AsH3 adsorbed on GaN(0001), with OH on three in four of the top Ga atoms and H2O on the rest, coverage 0.95 per nm², intact
functional: r2SCAN+rVV10
remark: not checked against measurements; the slab has an unscreened polarization field; the surface is metastable, as it has a lower form
E_slab+ads − E_slab − E_ads,free: -0.22 eV

MoO2I2 adsorbed on Mo(110) precovered with 5.3 I per nm², 1.12 nm² cell
functional: optB88-vdW//rev-vdW-DF2
remark: the same calculation in rev-vdW-DF2 missed its lab check on clean surfaces; the layer rearranges into a higher form than its reference, and a lower one may exist
chemisorption or physisorption energy (negative if bound): -3.16 eV

Ru(C2H5)Cp(CO)2 adsorbed on Ru(10-15) precovered with 4.1 C2H5 per nm², 1.69 nm² cell
functional: rev-vdW-DF2
remark: this method missed its lab check on clean surfaces
chemisorption or physisorption energy (negative if bound): -2.02 eV

O2 adsorbed on Ir(211) precovered with hexafluoroacetylacetonate at 1.6 per nm², 1.82 nm² cell, hfac: hexafluoroacetylacetonate
functional: RPBE//rev-vdW-DF2
remark: the same calculation in rev-vdW-DF2 missed its lab check on clean surfaces
chemisorption or physisorption energy (negative if bound): -2.23 eV

CoCp(CO)2 adsorbed on amorphous HfO2 with 6.7 F per nm², coverage 0.84 per nm², intact
functional: RPBE-D3//r2SCAN+rVV10
remark: not checked against measurements; one small patch, and a learned potential made the glass; the surface is metastable, as it has a lower form
E_slab+ads − E_slab − E_ads,free: -0.98 eV

Rh(hfac)(CO)2 adsorbed on Rh(211) precovered with 5.6 CH3 per nm², 1.78 nm² cell, hfac: hexafluoroacetylacetonate
functional: r2SCAN+rVV10//rev-vdW-DF2
remark: the same calculation in rev-vdW-DF2 missed its lab check on clean surfaces; the slab's lower magnetic state isn't used
chemisorption or physisorption energy (negative if bound): -2.66 eV
change in E_ads with respect to the pristine surface (positive = less strongly bound): 2.01 eV

Co(CH2CHCH2)(CO)3 adsorbed on Si-terminated CoSi2(111) precovered with 8.1 H per nm², 1.49 nm² cell
functional: optB88-vdW//rev-vdW-DF2
remark: the same calculation in rev-vdW-DF2 missed its lab check on clean surfaces; the layer has a lower arrangement that the search missed
chemisorption or physisorption energy (negative if bound): -1.52 eV